First-principles data

beta-Ga2O3 (C2/m), Be substituting for Ga (4-fold site), 1 in 16 / PBEsol / total spin moment per cell: 1 μB / maximum local spin moment: 0.159 μB
A15 V3Sb, Ge_Sb center, 1 in 8 / BEEF-vdW / mean density of states in a window of roughly ±0.4 eV centred on E_F: 0.970 states/eV per atom
CuPbF6 (P-1, No. 2), Ga_Cu center, 1 in 4 / r²SCANh (remark: doubtful: the moment doesn't fit the electron count, so bands are partly filled on this k-mesh) / calculated widest band gap in the vicinity of the Fermi level: 0.560 eV / calculated energy gap between occupied and unoccupied states: 0.000 eV / total spin moment per cell: 2.25 μB / maximum local spin moment: 0.818 μB
monoclinic disilver carbonate, Se_C center, 1 in 6 / r²SCAN (remark: doubtful) / energy of substitution: 2.23 eV
ordered SrCuSc0.75Al0.25N (I4mm, No. 107) / BLYP / mean density of states in a window of roughly ±0.4 eV centred on E_F: 0.293 states/eV per atom
Cu4Sn2Te5S (P1) / r²SCAN / mean density of states in a window of roughly ±0.4 eV centred on E_F: 0.201 states/eV per atom / formation energy referenced to the Cc phases of Cu2SnS3 and Cu2SnTe3: 15.25 meV/atom
ordered HgS0.125Te0.875 (Fmm2, No. 42), Ag_Hg center (site 2 of 4), 1 in 16 / r²SCAN+rVV10 (remark: doubtful: it includes the strain energy of another functional's geometry) / energy of substitution: 0.47 eV
TlMnAlF6 (P312, No. 149), S_F center, 1 in 18 / LDA (remark: doubtful: it includes the strain energy of another functional's geometry) / energy of substitution: 3.97 eV